First-principles data

Zr23NbN12 in Pmm2 by r2SCAN meta-GGA -> formation enthalpy -1.36 eV atom⁻¹
Bi₃PbO₇ in C222₁, #20 by r2SCAN meta-GGA -> formation enthalpy -1.10 eV atom⁻¹
In₂Pd₄Mg₃ in R3̄m, #166 by r2SCAN+rVV10 -> formation enthalpy -0.65 eV atom⁻¹
TlPt₅As in P4/mmm, #123 by GGA-PBEsol -> formation enthalpy -0.14 eV atom⁻¹